- Ag₃Cd₂HgP₃S₁₂ (C2, no. 5): DFT (PBEsol) formation energy per atom -0.30 eV atom⁻¹
- Ir₃Co₁₁ (P-6m2, no. 187): DFT (PBEsol) formation energy per atom 0.07 eV atom⁻¹
- Y2PdAuAl4 (Amm2): PET-MAD-S 1.6 (machine-learned potential) formation energy per atom -0.79 eV atom⁻¹
- BaAuNiSn₂ (P4/nmm, no. 129): DFT (r2SCAN) formation energy per atom -0.51 eV atom⁻¹
- Hf₃Ti₂S₅Se₅ (Cm, no. 8), two-dimensional crystal, 1 layer: DFT (r2SCAN) (remark: doubtful: it includes the strain energy of another functional's geometry) formation energy per atom -1.54 eV atom⁻¹
- ZnPS₃ (R-3, no. 148): rev-vdW-DF2 (remark: doubtful: it includes the strain energy of another functional's geometry) formation energy per atom -0.51 eV atom⁻¹
- LaScNi2Si2 (P-3m1): hybrid DFT (HSE06) (remark: doubtful: it includes the strain energy of another functional's geometry) formation energy per atom -0.87 eV atom⁻¹
- Sr₄Mn₃ReSi₄ (I-42m, no. 121): DFT (PBEsol) formation energy per atom -0.29 eV atom⁻¹